Computed values

* wurtzite Al₀.₇₅Sc₀.₂₅N co-doped with Si on 4.17% of cation sites and C on 4.17% of anion sites, zero stress, one Al₃₄Sc₁₂Si₂C₂N₄₆ special quasirandom structure (SQS): r2SCAN+rVV10 volume per cation site 22.42 Å³, c/a ratio 1.548, mean internal parameter u 0.3917
* dissociative electron attachment to gas-phase CF₃CF=CH₂ giving F⁻ + CF₃CCH₂, parent molecule: 2,3,3,3-tetrafluoropropene: PBE0-D3(BJ)//ωB97X-D3(BJ) (remark: not checked against measurements) thermochemical threshold energy at 0 K 1.96 eV
* a free-standing (101) film of 6 cation layers cut from tetragonal (P42/nmc) HfO2, indexed on a 3.6 × 3.6 × 5.2 Å cell, bare, doped with 1 Ta for Hf and 1 N for O per 45 Å² cell, dopants in the second cation layer: r2SCAN+rVV10 (remark: not checked against measurements; includes the doped film's leaving its phase) solution energy (taking up monoclinic TaON and giving off monoclinic HfO2) -0.331 eV per Ta, change on doping in the vacuum-level step (face near the dopants minus far face) -2.60 eV
* low-density amorphous InGaZnO₄ (4.75 g/cm³), O atom (bonded to 1 Ga and 2 Zn; 3.56 Å from the defect) at an O vacancy (charge +2; the missing O was bonded to 1 In and 3 Zn; nearest metals In at 2.0 Å, Zn at 2.0 Å, Zn at 2.3 Å, Zn at 3.1 Å and Zn at 3.2 Å): r2SCAN meta-GGA (remark: such values missed their lab check; a learned potential made the glass) quadrupole coupling C_Q of ¹⁷O 4.63 MHz, field-gradient asymmetry η 0.37
* Si–O bond cleavage in the low-k organosilicate cluster model Si(CH₃)(OH)₂–OSiH₃ by OH⁻ with N(CH₃)₄⁺ in aqueous solution, associative route in 1 M pre-associated etchant with 3 extra explicit solvent waters: PBE0-D3(BJ)/SMD//B3LYP-D4 (remark: this method missed its lab check) Gibbs energy barrier at 25 °C (largest rise from the reactants or any minimum reached first) 65.8 kJ/mol, log10 of the Eyring rate per bond in s⁻¹ (25 °C, 1 mol/L of preassociated etchant) 1.3
* the gas-phase reaction ZrBr3 → ZrBr2 + Br: r2SCAN-D4//PBE0-D3(BJ) (remark: not checked against measurements; a ground state's spin is unsure) reaction enthalpy at 298 K 445.7 kJ/mol
* gas-phase ion-pair formation e⁻ + TiCp(NH2)3 → Ti(NH2)3⁺ + Cp⁻ + e⁻: r2SCAN-D4//ωB97X-D3(BJ) (remark: not checked against measurements) thermochemical threshold energy at 0 K 7.82 eV
* an adlayer of atomic Si on Si/Ti-terminated Ti5Si3(0001), 1.44 nm² cell: rev-vdW-DF2 (remark: not checked against measurements; at best metastable in rev-vdW-DF2; the program warned about an electronic state) mean formation energy per adsorbate (19.4 per nm², against SiH4(g) and H2(g)) -0.17 eV
* Zn atom adsorbed on the Ir(111) surface: rev-vdW-DF2 (remark: this method missed its lab check) adsorption energy (negative if bound) -1.74 eV, formation energy (against Zn(s)) -0.64 eV
* Al (aluminum) in Fm3̄m, No. 225, free-standing (100) slab, 1.79 nm thick,, 9 ML thick: RPBE on rescaled r2SCAN geometries (remark: not checked against measurements) excess energy over the bulk crystal (0 K) 0.100 eV/atom, excess energy per nominal surface area (0 K) 0.88 J/m²
* nitrogen at the coincidence interface joining Ru(0001) to β-Si₃N₄(0001), Γ = 1/1.58 atoms/nm², 25:3 interface supercell, twisted by 30°, Si₃N₄ lattice strained 2.6% and 2.6%: r2SCAN meta-GGA (remark: not checked against measurements; an idealized interface, with no sites tried inside the Si3N4; may not be fully relaxed) free-surface segregation energy from an interstitial site in bulk Ru (negative if bound) (solute on the Ru fracture surface) -3.12 eV
* β-silicon nitride, nitrogen-on-silicon antisite, charge +2, spin 1/2, about Cs symmetry, nucleus: Si with 4 N at 1.73 to 1.75 Å, 3.35 Å from the atom with the most spin, mean of 2 alike: DD-PBE0 on HSE06 geometries net spin on the atom (in its Voronoi cell) 0.000 electrons